DFT results

1. MgLaNiAl, film with its surfaces parallel to the (110) planes, slab thickness of about 8 Å, indexed in the ordered cell, Al atoms nearest the surface replaced with In: WC density of states within about 0.2 eV of the Fermi level 0.757 states/eV per atom
2. Zr6PdIn [No. 139]: HSE12s density of states within about 0.2 eV of the Fermi level 0.736 states/eV per atom
3. (110)-oriented Pt3Au surface [No. 47], 4.6 Å thick layer: r2SCAN+SOC (remark: doubtful) density of states within about 0.2 eV of the Fermi level 1.380 states/eV per atom
4. Y3RhNi [No. 11]: PBEsol density of states within about 0.2 eV of the Fermi level 0.804 states/eV per atom
5. TiVC [No. 119]: WC density of states within about 0.2 eV of the Fermi level 0.578 states/eV per atom
6. (110)-oriented Hf2VC3 surface [No. 139], 6.7 Å thick layer: r2SCAN+SOC density of states within about 0.2 eV of the Fermi level 0.326 states/eV per atom
7. (10-10)-oriented Ti2GaN surface [No. 194], 7.7 Å thick layer: HSE06 density of states within about 0.2 eV of the Fermi level 0.523 states/eV per atom
8. (100)-oriented Zr3Nb2N5 surface [No. 12], 9.2 Å thick layer: HSE06 density of states within about 0.2 eV of the Fermi level 0.292 states/eV per atom
9. (110)-oriented Ti5Ru3 surface [No. 123], 4.3 Å thick layer: HSE06 density of states within about 0.2 eV of the Fermi level 0.923 states/eV per atom
10. Sr2Pt2In [No. 15]: r²SCAN density of states within about 0.2 eV of the Fermi level 0.343 states/eV per atom
11. Hf5Se4 [I4/m], (110) surface, 21.9 Å film: PBEsol density of states within about 0.2 eV of the Fermi level 0.486 states/eV per atom
12. TiV2C2, film with its surfaces parallel to the (11-20) planes, with a thickness of about 7 Å, orientation given in the ordered crystal's own axes: LDA density of states within about 0.2 eV of the Fermi level 0.686 states/eV per atom